Task: estimate the HSE06 result for a Si vacancy with 4 N in place of 4 C beside it near the interface of nitrided SiO2 on the polar faces of 4H-SiC (3.2 Å into the 4H-SiC from interface 1, the Si face, (0001), of 4H-SiC against nitrided SiO2) (remark: one site in one model; shallow levels aren't counted).
Answer: stable charge with the Fermi level at the VBM of 4H-SiC 2 e and stable charge with the Fermi level at the CBM of 4H-SiC 0.00 e